Computed values

* YK3As2O6 (space group P-3m1, trigonal): r2SCAN zz component of the Y electric-field-gradient tensor in its principal axis system -0.35 ×10²¹ V/m², electric field gradient asymmetry η at the yttrium nucleus 0.00, zz component of the As electric-field-gradient tensor in its principal axis system -24.5 ×10²¹ V/m², electric field gradient asymmetry η at the arsenic nucleus 0.00, abs(C_Q) for As 185 MHz, max. NQR freq. (As) 92.3 MHz
* Cr2CoTl2Se6 (space group C2/m, monoclinic): r2SCAN zz component of the Tl electric-field-gradient tensor in its principal axis system -13.1 ×10²¹ V/m², electric field gradient asymmetry η at the thallium nucleus 0.42, zz component of the Co electric-field-gradient tensor in its principal axis system 1.18 ×10²¹ V/m², electric field gradient asymmetry η at the cobalt nucleus 0.10, abs(C_Q) for Co 11.9 MHz, max. NQR freq. (Co) 2.56 MHz